DFT results

| Crystal | Space group | Method | Result |
|---|---|---|---|
| Pr4B4O11F2 | C2/c | r²SCAN | average Bader charge of Pr 2.32 e; average Bader charge of B 2.42 e; average Bader charge of O -1.57 e; average Bader charge of F -0.84 e |
| CuHgSBr | Pbam, No. 55 | r²SCAN | average Bader charge of Cu 0.54 e; average Bader charge of Hg 0.59 e; average Bader charge of S -0.56 e; average Bader charge of Br -0.57 e |